DFT results

formula & space group & case & theory & remark & formation energy [eV] \\
\hline
Sc6Sb2As3Te & C2/m, monoclinic & neutral interstitial Sc (Sc_i), vs. pure elements, 36 atoms/cell & r2SCAN+SOC & doubtful: it includes the strain energy of another functional's geometry & 3.29 \\